Compound	Space group	Functional	Volume per atom [Å³ per atom]
NbSn2S3Se3	R3	r²SCAN+rVV10	24.5